orthorhombic Co₂N [Pnnm, orthorhombic] was studied in MACE-MPA-0 (machine-learned potential), where its ΔHf equals 0.04 eV/atom. orthorhombic Ga₃Y₂LaIn₃ [Amm2, orthorhombic] was studied in BEEF-vdW, where its ΔHf equals -0.49 eV/atom. Sc6Ru5 [Immm] was studied in HSE, where its ΔHf equals -0.63 eV/atom. Within r2SCAN+D3(BJ), orthorhombic MoW₂ZrSe₈ [Pmm2, orthorhombic] is found to have a ΔHf of -0.78 eV/atom. hexagonal Al₃IrHf₂ [P6₃/mmc, hexagonal] was studied in PET-OMat-S (machine-learned potential), where its ΔHf equals -0.73 eV/atom. orthorhombic Bi₂ZnBa₂ [Ibam, orthorhombic] was studied in GGA-PBEsol, where its ΔHf equals -0.78 eV/atom. orthorhombic IrWNb₆ [Amm2, orthorhombic] was studied in PET-OMat-S (machine-learned potential), where its ΔHf equals -0.19 eV/atom. cubic TbMg [Pm3̄m, cubic] was studied in MACE-MPA-0 (machine-learned potential), where its ΔHf equals -0.09 eV/atom.